formula & case & functional & shift of the vacuum level by the adsorbate (relative to the adsorbate-free surface) [eV] \\
\hline
HfO2(-111) (monoclinic, clean surface) & intact adsorbed C2H4, surface coverage 0.76 nm⁻² & r2SCAN on r2SCAN+rVV10 geometries & -0.26 \\